HSE06 predicts that a two-dimensional structure of Sn5GeS3Se3 (remark: doubtful: the step to a band edge, which was taken from another method's bands, may not hold here) has an electron affinity of 3.1 eV.
MS2 predicts that a two-dimensional structure of GaTe (gallium telluride) has an electron affinity of 3.8 eV.
PBEsol predicts that a substitutional Si dopant (Si_C) in a sheet of C (carbon) (sublattice concentration 1/32) (remark: doubtful) has an electron affinity of 4.4 eV.
PBEsol+D3(BJ) predicts that a KLiZnS2(100) slab in I-4m2 (3.9 Å thin film) has an electron affinity of 2.2 eV.
PBEsol+D3(BJ) predicts that the (11-20) surface of In2AlNP2 in P3m1 (7.7 Å film) has an electron affinity of 4.3 eV.
r²SCAN gives a (11-20)-oriented slab of InAlP2 (~8 Å thick ({110} of the parent cubic lattice), outermost P replaced by Sb) an electron affinity of 3.8 eV.
optB86b-vdW gives a two-dimensional structure of In6Ga2Se6TeS (remark: doubtful) an electron affinity of 4.5 eV.
PBE+rVV10L predicts that a BAlAsSb(11-20) slab in R3m (3.9 Å thin film) has an electron affinity of 4.0 eV.
PBEsol gives a CuBS2(110) slab in I-42d (3.5 Å thin film) an electron affinity of 3.8 eV.
r²SCAN predicts that a LiMgH3(11-20) slab in R3c (5.0 Å thin film) has an electron affinity of 2.0 eV.
PBEsol gives the (110) surface plane of BSb (boron antimonide) in F-43m (7.5 Å thin film) an electron affinity of 4.6 eV.
HSEsol predicts that a SnSi3(11-20) slab in R3m (H-terminated 8.1 Å slab) has an electron affinity of 3.4 eV.
rSCAN gives the (010) surface of SnGeSTe in Cm (8.4 Å film) an electron affinity of 4.0 eV.
PBEsol gives a CuPt-ordered In2AsSb(11-20) slab (8.9 Å thin film) an electron affinity of 4.0 eV.
PBE0@PBE gives the (001) surface plane of HfOS (hafnium oxysulfide) in P2_13 (11.3 Å thin film) an electron affinity of 2.2 eV.
PBEsol predicts that an Al3GaP4(010) slab in Cm (9.6 Å thin film) has an electron affinity of 4.0 eV.